Simulation summary

At the SCAN level, ordered CuI0.5Cl0.5 (P-4m2, no. 115) (remark: doubtful: it includes the strain energy of another functional's geometry) shows an alloy formation enthalpy from the F-43m parent compounds CuI and CuCl of 25.37 meV atom⁻¹.